According to r2SCAN meta-GGA, diffusion of the pair of substitutional Cl and a vacancy on Ni sites along the (011) twin boundary in MnP-type NiSi (remark: not checked against measurements; may depend on the cell's width; the defect's lowest form includes an antisite, and might come apart) has a segregation energy relative to the same defect in bulk NiSi (negative = favourable) of -0.81 eV. According to r2SCAN+rVV10, a freestanding HfO2 membrane with (112) faces and 8 cation layers, derived from the tetragonal P42/nmc polymorph (Miller indices based on a 3.6 × 3.6 × 5.2 Å unit cell, each surface carrying 1 extra O in peroxide form per 36 Å² cell) (remark: not checked against measurements; the k-mesh can miss a band edge) has an ionization energy averaged over both surfaces of 6.86 eV, an electron affinity E_vac − EC (avg. of both sides) of 2.74 eV and a calculated Eg (counting any surface states) of 4.12 eV. According to r2SCAN-D4//ωB97X-D3(BJ), the electron-attachment-induced fragmentation of vapor-phase BCl2(NC4H8) into BCl(NC4H8)⁻ and neutral Cl (ligand: pyrrolidino) (remark: not checked against measurements) has a minimum energy thermochemically required for the reaction at 0 K of 4.73 eV. According to DFT (PBEsol), the band of the Si-O stretch of O bonded to Hf and Si (mixed with the bend of OH bonded to Hf and Si; one mode per cell) at the reacting site after the step O-HfCl2(OH)* + H2O → O-HfCl(OH)2* + HCl (earlier: HfCl4 binds at O-H and loses Cl as HCl, then H2O replaces the grafted group's Cl with OH, releasing HCl) on α-cristobalite SiO2(101) surface with 4.9 single silanol groups per nm² (simulation cell of 1.6 nm²) (remark: such values missed their lab check in r2SCAN+rVV10; the product may have lower forms) has a harmonic vibrational frequency of 974 cm-1. According to PBEsol on HSE06 geometries, niobium replacing zirconium (Nb_Zr) in monoclinic ZrO2 (charge 0, spin 1/2, about C1 symmetry, nucleus: O with 1 Nb at 2.05 Å and 2 Zr at 2.05 to 2.17 Å, 2.05 Å from the atom with the most spin) has an isotropic part of the ¹⁷O hyperfine tensor of 3.65 MHz, an electron–nuclear dipolar coupling constant T for ¹⁷O (A∥ = A_iso + 2T) of -3.02 MHz, a ¹⁷O nuclear quadrupole coupling e²Qq/h of -1.18 MHz and a net spin within the atom's Voronoi cell of 0.031 electrons. According to HSE06 + one-dimensional multiphonon theory, the vacancy-sulfur pair (V_O–S_O) in β-Ga2O3 (space group C2/m, no. 12) (3-fold Ga-coordinated O site (mean distance 1.91 Å) and 3-fold Ga-coordinated O site (mean distance 1.91 Å), total magnetic moment 0 μB for q = +2 and 1 μB for q = +1, metastable configuration for q = +2) (remark: one charge is never the lowest (negative U); one vibration describes it poorly; from an extrapolated curve; such values missed their lab check badly, and real capture can be far faster) has a direct nonradiative multiphonon electron capture cross section at T = 150 K, initial charge state +2 of 2.9e-14 cm². At the rev-vdW-DF2 level, substitutional Pd at a top-layer Si site of the Si-terminated IrSi(011) surface (lattice parameters b < a < c) shows a h_Pd above the clean-surface top atomic plane of 0.46 Å, a shift of Pd from its lattice site of 0.50 Å, a d_min(Pd–Si) of 2.59 Å, a d_min(Pd–Ir) of 2.64 Å, an AIM atomic charge q_Pd of -0.08 e and a Δr_max (host atoms) of 0.28 Å. At the LAK on r2SCAN geometries level, a Zn atom (bonded to 4 O; 1.83 Å from the defect) at an O vacancy (charge +2; the missing O was bonded to 1 In and 3 Zn; nearest metals Zn at 1.8 Å, Zn at 2.0 Å, Zn at 2.2 Å, In at 2.4 Å and Ga at 3.5 Å) in amorphous 1:1:4 indium-gallium-zinc oxide (remark: such values missed their lab check; a learned potential made the glass) shows a nuclear quadrupole coupling constant C_Q of ⁶⁷Zn of 18.2 MHz. At the HSE06 hybrid DFT level, an O vacancy near the interface of orthorhombic HfO2(100) on amorphous SiO2 (2.1 Å into the amorphous SiO2 from interface 2, at a site bonded to 2 Si) (remark: one site in one model; a metastable level; this method missed its lab check) shows an ε(+1/0) − E_VBM (orthorhombic HfO2) of 0.56 eV, a thermodynamic (+1/0) charge-state transition level below the CB minimum of orthorhombic-phase HfO2 of 5.47 eV, a defect level (+1/0) above EV of a-SiO2 of 1.02 eV and an EC − Et (+1/0, a-SiO2) of 6.45 eV. At the r2SCAN with half a core hole level, an O atom (neighbours Zn at 1.97 Å (which has 4 O), Zn at 2.01 Å (4 O), Zn at 2.01 Å (4 O), Zn at 2.10 Å (4 O); 2.02 Å from the defect) at an O vacancy (charge +2; the missing O was bonded to 4 Zn; nearest metals Zn at 1.9 Å, Zn at 2.0 Å, Zn at 2.1 Å, Zn at 2.9 Å and Zn at 3.3 Å) in amorphous In-Zn oxide (In:Zn = 1:5) (1 eV broadening, energy scale calibrated to ZnO's measured peak) (remark: such values missed their lab check; a learned potential made the glass) shows an oxygen K-edge photoabsorption onset (defined by σ reaching 0.25 Mb) of 531.76 eV, an O K-edge XAS centroid (528–548 eV) of 538.57 eV, a X-ray absorption peak energy Ep (O K edge, 1st of 3 peaks) of 535.9 eV, an O K-edge photoabsorption peak location (no. 2 of 3) of 543.5 eV and an energy of the 3rd of 3 peaks in the O K-edge XAS spectrum of 546.8 eV. According to r2SCAN meta-GGA, 1L Ga2SeTe2 (α-In2Se3 prototype, bottom→top Te-Ga-Se-Ga-Te) (in a form that is polar, but stacked as AbBaC, on the polar form's lattice) (remark: not checked against measurements; the gap closes away from the polar form, so it's sensitive to the k-mesh; the polar form is unstable) has an energy relative to the polar phase of 19.17 meV per 5-atom cell. At the PBEsol on r2SCAN geometries level, magnesium diffusion via vacancies in PtAl2 (space group Fm-3m, no. 225) (on the Al sublattice, in a pair with one Al vacancy) (remark: the same calculation in r2SCAN missed its lab check) shows an activation energy of diffusion at a fixed vacancy concentration of 0.84 eV. According to r2SCAN meta-GGA, the oxygen-oxygen pair (O_C–O_C) in 4H-SiC (space group P63mc, no. 186) (4H polytype, charge -1, C1 symmetry, atom: the defect's O with the longer distance to its nearest Si, with 3 Si as neighbours) has a maximum eigenvalue of the atom's 3×3 on-site Hessian block (all other atoms frozen) of 24.3 eV/Å², an on-site force constant along the intermediate principal axis (all other atoms fixed) of 15.2 eV/Å² and a lowest eigenvalue of the single-atom Hessian (all other atoms frozen) of 8.81 eV/Å². According to B3LYP-D4/C-PCM with no outer waters, [Ru(C2H8N2)(OH)(H2O)3]⁺ dissolved in water (octahedral, singlet, ligand bound by 2 amine N; ligand, in any protonation state: ethylenediamine) has an O–H bond length for the most positively charged H of 0.970 Å, a vibrational ZPE of 532.5 kJ mol⁻¹ and a coordination number of Ru of 6. According to r2SCAN+rVV10, a P atom (in C4H11O3P; bonded to 3 O and C) of reacted BuPO3H2 (bonded to the surface, from which Cl came loose) on Cl-covered Si(100)-p(2×1) with all dimers doubly occupied (one Cl per dimer Si) (0.42 nm⁻² coverage) (remark: other products may be lower) has a d_min(P–O) of 1.55 Å, a maximum P–O bond length of 1.56 Å, an interatomic distance between bonded P and C atoms of 1.77 Å and a Δz above the uppermost heavy atom of the adsorbate-free surface of 1.0 Å. At the r2SCAN+rVV10 level, the antipolar Pbca phase of HfO2 with Al and Nb substituted on 6.25% and 6.25% of the cation sites, respectively (on a (001) polar-phase template at 0% epitaxial strain, in its own energetically favored orientation, one Hf28Al2Nb2O64 quasirandom configuration) shows an effective coordination number (ECN) of Al of 5.4, a d_mean(Al), bond length of 1.979 Å, an effective coordination number (ECN) of Hf of 6.8, a d_mean(Hf), bond length of 2.136 Å, an effective coordination number (ECN) of Nb of 6.6 and a d_mean(Nb), bond length of 2.049 Å. At the optB88-vdW//rev-vdW-DF2 level, NH3* dissociation to NH2* + H* on CO/Mo(321) with 9.0 CO species/nm² (A = 1.11 nm²) (remark: the same calculation in rev-vdW-DF2 missed its lab check on clean surfaces' barriers; the layer has a lower arrangement that the search missed; the search may have missed a lower arrangement of the layer; any barrier to entering the layer is left out) shows an apparent activation barrier, referenced to the gas-phase reactant of -0.11 eV. At the harmonic transition-state theory on RPBE//rev-vdW-DF2 level, the reaction HfHCpCl2* → HfHCl2* + (Cp)* on Hf/N-terminated HfN(100) (remark: DFT didn't follow the whole path) shows a log10(k1/s⁻¹), forward step, T = 200 °C of -2.7, a log10(k1/s⁻¹), forward step, T = 300 °C of 0.1, a log10(k1/s⁻¹), forward step, T = 400 °C of 2.1 and a log10 kb (s⁻¹ per site, unit coverages) at 300 °C of 6.1. At the rev-vdW-DF2 level, an ordered monolayer of the amine C12H27N (R-NH2 → RNH2*, R = dodecyl) on bare rutile TiO2(110) (3.49 molecules per nm², 2 per cell) (remark: this kind of calculation missed its lab check; sensitive to the slab's thickness; such tilts were far too large) shows a mean chain tilt from the substrate normal of 56 degrees. At the r2SCAN ΔSCF level, Si on Al's site next to a vacancy of O in rhombohedral LaAlO3 (space group R-3c) (charge +1, atom: Al with 5 O at 1.84 to 1.88 Å, 2.0 Å from the defect) (remark: such values missed their lab check, which had only other elements) shows an Al 2p core-level binding energy shift from the defect-free crystal of -0.16 eV, an initial-state component of the aluminum 2p XPS chemical shift, referenced to the defect-free host of 0.19 eV and a final-state contribution to the Al 2p core-level shift relative to the perfect crystal of -0.35 eV. According to ωB97M-V/SMD//B3LYP-D4 with no outer waters, [Sr(C2O4)(OH)(H2O)5]⁻(aq) (distorted dodecahedral, singlet, ligand bound by 2 carboxyl O; ligand, in any protonation state: oxalate) has a min. Wiberg BO for Sr–O(carboxyl) of 0.05, a largest Wiberg index of the Sr–O bonds to carboxyl donor atoms of 0.06, a strontium–hydroxo Wiberg bond order (WBO) of 0.07, a lowest Sr–OH2 Wiberg bond index of 0.03 and a WBI_max(Sr–OH₂) of 0.05. At the rev-vdW-DF2 on r2SCAN+rVV10 geometries level, the reaction Ge-O + NH3 → Ge-NH2 + H-O of one molecule with one Ge-O bond in amorphous GeO2 (at one 1.76 Å bond picked as typical, with the attacked Ge bonded to O at 1.76, O at 1.76, O at 1.76 and O at 1.77 Å, and the leaving O to 2 Ge at an angle of 126° to the bond) (remark: the same calculation in r2SCAN+rVV10 missed its lab check on reaction energies; a learned potential made the glass; other bonds change too; includes a lasting rearrangement of the glass) shows a product-state energy with the free molecule plus empty glass as the zero of energy (negative = more stable) of -0.10 eV. According to r2SCAN+rVV10, wurtzite-type ZnO with cadmium substituted on 25% of the cation sites (Zn36Cd12O48 SQS (one configuration), (0001) film strained biaxially by +3%, homogeneous +P to -P or reverse switching through the layered hexagonal structure) (remark: not checked against measurements) has a ΔEsw (switching barrier) of 97.9 meV per formula unit, an energy difference between the reversed and initial states at fixed dopant positions of 0.7 meV per formula unit and a Psp (half the switching charge along c) of 64.3 μC/cm². According to r2SCAN meta-GGA, the hydrogen-indium pair (H_i–In_Ga) in GaN (charge state +1) (remark: such values missed their lab check, which had only other elements) has a Ga 2p ΔBE (initial state, defective minus perfect crystal, 2-atom average at 2.2 Å from the defect center) of 0.77 eV, a Ga 2p EB(defective) − EB(pristine) in the initial-state picture for an atom 2.3 Å from the defect centre of 0.72 eV and a Ga 2p ΔBE (initial state, defective minus perfect crystal, 3-atom average at 4.0 Å from the defect center) of 0.38 eV. According to PBE0-D4//rev-vdW-DF2, solid Ca(C9H18N)2(tmeda) (C9H18N has SMILES CC1(C)CCCC(C)(C)[N-]1) (molecular solid crystallizing in C2/c, primitive cell containing 2 formula units) (remark: the same calculation in rev-vdW-DF2 missed its lab check on differences between like compounds) has an energy of sublimation in the static-lattice approximation of 130.7 kJ mol⁻¹, a sublimation enthalpy at 298 K from the static energy with a −2RT correction of 125.7 kJ mol⁻¹ and a ΔE_disp (D4 part of the static sublimation energy) of 137.8 kJ mol⁻¹. According to r2SCAN+rVV10, a Si dangling bond backed by two C and one N near the nitrided SiO2/4H-SiC(11-20) interface (0.6 Å into the 4H-SiC from interface 1, total charge 0, reaction: Si• + H2O → Si-OH + H) (remark: one path at one site in one model; the bonds that change differ from those named; the reactants have a lower arrangement; not checked against measurements) has a forward activation energy of 0.71 eV and an energy difference between final and initial states, E_f − Ei of -0.16 eV. At the r2SCAN with semicore states level, a Ga atom (bonded to 4 O at 1.82 to 1.87 Å) (the highest in coupling of 3 such) in amorphous 4:1:1 indium-gallium-zinc oxide (pristine, quenched model 5) (remark: such values missed their lab check; a learned potential made the glass; the sign means little, as η is near 1) shows a ⁷¹Ga C_Q of 12.0 MHz. According to HSE06-D3(BJ)//r2SCAN+rVV10, the reaction O-Ga(NMe2)2* + H2O → O-Ga(NMe2)(OH)* + HNMe2 (co-reactant's ligand exchange; following O-H* + Ga(NMe2)3 → O-Ga(NMe2)2* + HNMe2; the grafted Ga is bonded to one O and one OH of the surface) on hydroxylated rutile SnO2(110) with 4.7 on-top OH and 4.7 bridging OH per square nanometre (surface supercell of 1.29 nm²) (remark: r2SCAN+rVV10 missed its lab check on barriers; a barrierless path may exist; other bonds change too; sensitive to the slab's thickness; the reference surface relaxed to a lower form; the starting surface has a lower form; the surface rearranged as it relaxed) has an apparent barrier referenced to separated reactants of 0.21 eV. At the PBE0-D3(BJ)//ωB97X-D3(BJ) level, gaseous Co(iPr-amd)2 (name: bis(N,N'-diisopropylacetamidinato)cobalt) (remark: not checked against measurements; not a one-electron transition, so may not be a spectrum's first strong band) shows an ionization energy without geometry relaxation of 6.43 eV. At the r2SCAN+rVV10 level, sphalerite-type GaN with Sr and Ge occupying 8.33% and 8.33% of the cation sublattice, respectively (zero pressure, one Ga40Sr4Ge4N48 SQS) shows an effective coordination number (ECN) of Ga of 3.9, a d_mean(Ga), bond length of 1.952 Å, an effective coordination number (ECN) of Ge of 3.9, a d_mean(Ge), bond length of 1.889 Å, an effective coordination number (ECN) of Sr of 4.0 and a d_mean(Sr), bond length of 2.364 Å. At the optB88-vdW//rev-vdW-DF2 level, decomposition of adsorbed CHC(O)CCHCHC to adsorbed CCHCHCCO and adsorbed CH on the Pt(111) surface (remark: the same calculation in rev-vdW-DF2 missed its lab check) shows an energy barrier for the surface reaction from the adsorbed initial state of 0.98 eV. According to DD-RSH-CAM, palladium replacing aluminum (Pd_Al) in GaAl3P4 (space group P-43m, no. 215) (alloy with an ordered atomic arrangement) has a 300 K emission peak width (FWHM) for capture of a CBM electron by the 0 charge state of 0.26 eV.